{"formula": "fcc Cu Σ7(111) twist GB with a solute S atom", "case": "most stable site, solute coverage of 1 atom per 1.16 nm²", "xc": "r2SCAN", "d_min(S-Cu) at the S solute [Å]": 2.34, "S solute charge from Bader analysis [e]": -0.76, "Voronoi volume VV of solute S [Å^3]": 11.9}